At the HSEsol level, tin carbide (SnC) (space group #186) shows a computed band gap of 1.5 eV.